First-principles data

ScNiSn (Pnma, orthorhombic) by DFT-r2SCAN → formation energy per atom -0.65 eV atom⁻¹
CaTi4O9 (P4/n, tetragonal) by r²SCAN+rVV10 → density ρ 3.83 g/cc, decomposition energy (negative if stable) 122 meV atom⁻¹, cohesive energy 6.70 eV atom⁻¹
wurtzite-stannite CZGeS by Boltzmann equation in r²SCAN → fraction of the phonon thermal conductivity carried by interband tunneling at 300 K (r2SCAN BTE) 2.00 %, κ_L anisotropy (max/min) at 300 K from the r²SCAN phonon BTE 1.21, smallest eigenvalue of the κ_L tensor at 300 K (r2SCAN-BTE) 7.65 W/(m·K), r2SCAN BTE mode-averaged phonon linewidth normalized by frequency at 300 K 2.60 %, average κ_L (r2SCAN, 300 K) 8.63 W/(m·K)
orthorhombic MgGeN2 (Pna21) by TASK → calculated E_g,dir^TASK − E_g,fund^TASK 0.00 eV
GdGaO3 (gadolinium orthogallate) (Pnma, orthorhombic) by HSE06, on the structure from r²SCAN, of the electrons alone, at long wavelengths → HSE06-calculated refractive-index anisotropy Δn 0.028, refractive index n (HSE06) 2.042
KCuTiSe3 (P21/m, monoclinic) by DFT-HSE06 → a-axis lattice thermal conductivity at 300 K (BTE, HSE06) 0.89 W/(m·K), lattice contribution to the thermal conductivity along b at 300 K (Boltzmann transport, HSE06 hybrid functional) 2.66 W/(m·K), HSE06 lattice thermal conductivity κ_lat in the c direction at 300 K from the phonon Boltzmann equation 1.03 W/(m·K), Λ at κ_cum/κ_L = 0.5 (HSE06 phonon BTE, 300 K) 16.0 nm, mean lattice contribution to the thermal conductivity at 300 K with all elements monoisotopic (Boltzmann equation, HSE06) 1.68 W/(m·K), Γ_4ph/Γ_total of heat-carrying modes (300 K, BTE, HSE06) 9.9 %
La2MgO4 (Cmce), (100) surface by DFT-r2SCAN → surface energy per unit area 1.06 J/m²
SrLaNiRuO6 (Pc, monoclinic) by DFT-r2SCAN → net magnetization 0.00 μB/atom
Ti8Al4C3O (P-3m1, trigonal) by Boltzmann equation in r²SCAN → fraction of the phonon thermal conductivity carried by interband tunneling at 300 K (r2SCAN BTE) 0.86 %, r2SCAN BTE mode-averaged phonon linewidth normalized by frequency at 300 K 0.56 %
Hf2NbC3 (P-3m1) by Ziman's formula (on r²SCAN's electron-phonon coupling, with PBEsol's spin-orbit correction) → temperature coefficient of the phonon-limited resistivity at 300 K (r2SCAN, with any spin-orbit correction) 0.447 % per K
CaS3 (calcium trisulfide) (Aea2, orthorhombic) by r²SCAN+rVV10 → volume 21.9 A^3/atom
BaGa(BO3)F2 (P-62c, hexagonal) by DFT-r2SCAN → net magnetization 0.00 μB/atom
GdSnTe (P4/nmm) by DFT-r2SCAN (remark: the magnetic order is undecided) → net magnetization 0.00 μB/atom
Cu2CdSiTe2S2 (Fmm2) by DFT-HSE06 → calculated lowest direct bandgap 1.26 eV
CaAs2O6 (P-31m) by DFT-HSE06 → net magnetization 0.00 μB/atom
ScCrVSe4 (Cm, monoclinic) by DFT-HSE06 → calculated bandgap energy 1.45 eV
barium tetragermanate-type BaSi4O9 (P321, trigonal) by DFT-r2SCAN → clamped-ion permittivity ε_∞ computed with the r2SCAN functional 2.86
SrZnFe(PO4)2 (P-1), temperature: 300 by DFT-HSE06 → Γ_4ph/Γ_total of heat-carrying modes (300 K, BTE, HSE06) 7.6 %, Λ at κ_cum/κ_L = 0.5 (HSE06 phonon BTE, 300 K) 21.3 nm
CdNpO4 (C2/m, monoclinic) by DFT-r2SCAN (remark: without LO-TO splitting) → ω_max(Γ) 650 cm⁻¹
YAl (Cmcm), no spin by DFT-r2SCAN → formation energy per atom -0.46 eV atom⁻¹
CaMnGe2O6 (C2/c) by r²SCAN+U → lowest optical phonon frequency at Γ 83 cm⁻¹
Ta2Fe3Ga (P63/mmc, hexagonal) by DFT-r2SCAN → volume 13.6 A^3/atom
LaTaN3 (P21/c, monoclinic) by DD-r²SCANH with spin-orbit coupling → excess of the smallest direct bandgap over the fundamental bandgap at the DD-r2SCANH level 0.11 eV
HfZr2C3 (P-3m1, trigonal) by the Boltzmann equation for a metal (on r²SCAN's electron-phonon coupling, with PBEsol's spin-orbit correction) → conduction-electron mean free path at 300 K calculated with r2SCAN plus any correction for spin-orbit interaction 24.4 nm, ρ_ph(300 K) from r2SCAN with any SOC correction 16.18 μΩ-cm, ρ(300 K) for 8 nm × 8 nm wire (r2SCAN, SOC-corrected where applicable) 60.3 μΩ-cm, electron transport relaxation time τ_tr at 300 K (Drude model, r2SCAN, incl. any SOC correction) 28.9 fs, resistivity along the most resistive direction divided by that along the least resistive (r²SCAN, any spin-orbit correction included) 1.00, lowest principal value of ρ_e-ph at 300 K from r2SCAN with any correction for spin-orbit interaction 16.16 μΩ-cm